Within r²SCAN+rVV10 with HSE06 band edges, F-43m SiGe(110) on P-4m2 AlInP2(100) [zincblende (110)] (remark: not checked against measurements) is found to have a hole barrier from SiGe into AlInP₂ of 1.03 eV and an electron barrier from AlInP₂ into SiGe of -0.15 eV.

MoSe₂ (0001) [P6₃/mmc]/Gd₃BiO₃ (001) [C2/m] was studied in r²SCAN+rVV10 with HSE06 band edges (remark: 4f levels left out), where its hole barrier from MoSe₂ into Gd₃BiO₃ equals -1.24 eV and its electron barrier from Gd₃BiO₃ into MoSe₂ equals -0.46 eV.

Within r²SCAN+rVV10 with HSE06 band edges, BeSiN₂ (100) [Pna2₁]/NbO₂ (100) [I4₁/a] is found to have a hole barrier from BeSiN₂ into NbO₂ of -1.71 eV and an electron barrier from NbO₂ into BeSiN₂ of 3.28 eV.

Sr₃Ti₂O₇ (001) [I4/mmm]/InN (101̄0) [P6₃mc] was studied in r²SCAN+rVV10 with HSE06 band edges, where its hole barrier from Sr₃Ti₂O₇ into InN equals -1.05 eV and its electron barrier from InN into Sr₃Ti₂O₇ equals 1.72 eV.